Computed values

* RbK2LaCl6 (#146), +1.5% uniaxial strain along [0001]: DFT-PBEsol lowest zone-center optical phonon frequency (negative if imaginary) 51.07 cm^-1, average high-frequency dielectric constant 2.452, static refractive index n(0) averaged over directions 1.566, birefringence Δn (n$_{e}$ − n$_{o}$) -0.004
* trigonal RbAg$_{3}$Te$_{2}$ (P$\bar{3}$m1, No. 164): hybrid DFT (HSE06) lowest zone-center optical phonon frequency (negative if imaginary) 36.12 cm^-1